Computed values

Within DFT (PBE), a Ti-for-Sc substitution (Ti_Sc) in Re2Nb3Sc [Cm] (on 1 of 6 sublattice sites) is found to have a density of states N(E) averaged over approximately EF ± 0.4 eV of 0.598 states/eV per atom.
Within DFT (PBEsol), ZnCd2MgSe4 [I-4] is found to have a K0 of 54 GPa.
Within r2SCAN meta-GGA, a neutral S vacancy (site 1 of 3) in Zr2S3Se [P3m1] (24-atom cell, from the pure elements) (remark: doubtful: it includes the strain energy of another functional's geometry) is found to have a formation energy of 1.9 eV.
Within DFT (PBE), a (0001) slab of hcp cesium (8.8 Å slab) is found to have a calculated energy gap of 0.0 eV. Measurements on bulk Cs (bcc, Im-3m) find a band gap of 0 eV (a metal, no gap).